Simulation summary

Calculations on NaCuCd4In2S8 in Amm2, no. 38 with PBEsol yield an onset of strong absorption (10 per μm) of 1.932 eV, a reflectance at 589 nm of 23.10 %, a refractive index at 589 nm of 2.732, an extinction coefficient at 589 nm of 0.532, a refractive index at 193 nm of 2.076 and an extinction coefficient at 193 nm of 1.853.
With HISS+SOC, we obtain for Mg2HfO4 (1 0 0) in C2/m, no. 12 (10.6 Å film) a calculated smallest direct gap of 6.567 eV.
With HISS, we obtain for the (100) surface of SrAg2GaS4 in I-42m (10.1 Å film) (remark: doubtful: the cells may differ in a second way, such as a distortion that only some of them made, so their differences needn't come from the stated change) a density of states within about 0.2 eV of the Fermi level of 0.328 states/eV per atom.
Calculations on Ba3ScTi2O9 in P-3m1, no. 164 with PBEsol yield an elastic constant C13 of 93.86 GPa, an elastic constant C33 of 274.5 GPa, an elastic constant C44 of 90.95 GPa, a largest spin moment on one atom of 0.083 μB, a Poisson's ratio (Hill average) of 0.255 and a longitudinal speed of sound in a polycrystal of 6.854 km/s.
With HSE06, we obtain for Zr3TiN4 (1 0 0) in I4/mmm, no. 139 (6.7 Å film) a calculated band gap of 0.00 eV.
Calculations on Nb substituting for V (8-fold site) in V7Sn in I4/mmm (1 in 28) with SCAN+rVV10 yield a density of states within about 0.4 eV of the Fermi level of 1.114 states/eV per atom.
With PBEsol, we obtain for Ag3Zn2F8 in C2/m, no. 12 a volume of 14.4 Å³/atom.
Calculations on S substituting for O (6-fold site) in Cs2CaCd2O4 in C2/m, no. 12 (1 in 12) with AM05 (remark: doubtful: it includes the strain energy of another functional's geometry) yield a substitution energy of 1.29 eV.
With r²SCAN, we obtain for a neutral Cu vacancy in CuFeI4 in C2 (36-atom cell, from the pure elements) (remark: doubtful: it includes the strain energy of another functional's geometry) a defect formation energy of 0.78 eV.
Calculations on a neutral Zn antisite on the Al site in Y2ZnAl in Fm-3m, no. 225 (32-atom cell, from the pure elements) with r²SCAN yield a defect formation energy of 0.18 eV.
With r2SCAN+D3(BJ), we obtain for SrTcO3 in Imma, no. 74 a density of states within about 0.4 eV of the Fermi level of 0.637 states/eV per atom.
Calculations on the (10-11) surface of MgRh2Bi4 in R-3m (7.7 Å film) with HISS yield a calculated band gap of 0.00 eV.